Computed values

4H-silicon carbide, B–F complex (B_C–F_i), polytype 4H, total charge Q = 0, local symmetry Cs; HSE06 at r2SCAN's lattice; B–F bond length at the defect: 1.467 Å